Simulation summary

hexagonal AsHf2NiP (No. 194) / r2SCAN / calculated bandgap 0.00 eV
cubic InNbO3 (No. 227) / HSE06 / calculated bandgap 0.00 eV
monoclinic InNaO6Si2 (No. 15) / HSE06 / calculated bandgap 5.60 eV
half-Heusler AuBiCa / HSE06 with spin-orbit coupling / calculated bandgap 0.00 eV
rhombohedral CrGeS3 (No. 148) / HSE06 / calculated bandgap 2.49 eV
tetragonal Cu16N32NbP15 (No. 82) / HSE06 / calculated bandgap 2.87 eV
monoclinic As3Sr (No. 12) / HSE06 / calculated bandgap 0.47 eV
tetragonal Ba4F6O (No. 137) / HSE06 / calculated bandgap 5.07 eV
orthorhombic Sn2Te3Tl (No. 71) / r2SCAN / calculated bandgap 0.00 eV
orthorhombic Dy2InTe (No. 63) / HSE06 (remark: 4f levels left out) / calculated bandgap 0.00 eV
monoclinic C3N6Tm2 (No. 12) / HSE06 (remark: 4f levels left out) / calculated bandgap 3.57 eV
monoclinic FeTe2V (No. 14) / r²SCAN+rVV10 (remark: without spin-orbit coupling) / calculated bandgap 0.06 eV